Calculations on AsFBr2 (Cm) (on the lattice of AsFCl2) with r2SCAN+D3(BJ) (remark: doubtful: it relaxed to a cell whose proportions differ from the given one's by over 8%) yield a directional harmonic mean hole mass ⟨1/m_h*⟩⁻¹ of 1.244 m_e.

With SOGGA, we obtain for Al5In2As4Sb3 (R3m, #160) (-0.75% [0001] uniaxial strain) an average volume per atom of 26.7 Å3/atom.

Calculations on Li3AuTe2 (I4132) with DFT-PBEsol yield an enthalpy of formation of -0.75 eV per atom.

Calculations on CdZnTe2 (P-4m2) (+1% uniaxial strain along [110]) with DFT-r2SCAN yield a m_e* of 0.10 m_e.

With r2SCAN+D3(BJ)+SOC, we obtain for C14H10Cl4FeO2S7 (P-1) (at 4 GPa) a net spin moment of 0.13 Bohr magnetons per atom.

With DFT-PBEsol, we obtain for H8P2ClF (F-43m, #216) an enthalpy of formation of -0.34 eV per atom.

With DFT-HSE06, we obtain for RbKLiP (rubidium potassium lithium phosphide) (P21/m, #11) a calculated E_gap of 1.57 eV.

With WC, we obtain for the Ir-Ga-Al compound IrGa2Al6 (P-62m, #189) an electronic DOS in a window of about ±0.2 eV centered on the Fermi energy of 0.296 states/eV per atom.

With TPSSh, we obtain for Ga2In4P3As3 (P-4m2, #115) a calculated E_gap of 0.88 eV.

With SevenNet-0 (machine-learned potential), we obtain for La2PbHfO6 (lanthanum lead hafnium oxide) (R3, #146) (remark: without LO-TO splitting) a highest phonon wavenumber at q = 0 (without LO–TO splitting) of 598 cm^-1.

Calculations on Ba3HfMn2O9 (barium hafnium manganese oxide) (P3m1, #156) with PBEsol+U yield a net spin moment of 0.00 Bohr magnetons per atom.

Calculations on Hf2TaV3C4 (P-3m1) with optB86b-vdW (remark: doubtful: it includes the strain energy of another functional's geometry) yield an enthalpy of formation of -0.47 eV per atom.

With DFT-HSE06, we obtain for MnNiAl2 (P4/mmm) (remark: doubtful) a min. optical phonon freq. at Γ (imag. as negative) of 148.6 cm^-1.

Calculations on Ni3Si4 (C2/m) (-1.2% biaxial strain in the (010) plane) with DFT-r2SCAN yield a largest Ni–ligand distance in the first coordination shell of 2.456 Å and a relative change in the (010) interplanar spacing of 1.022 %.

Calculations on HfMgSi2O7 (C2, #5) with SevenNet-0 (machine-learned potential) (remark: without LO-TO splitting) yield a highest phonon wavenumber at q = 0 (without LO–TO splitting) of 1101 cm^-1.

With DFT-r2SCAN, we obtain for Li5PS (P4/mmm) a m_e* of 0.51 m_e.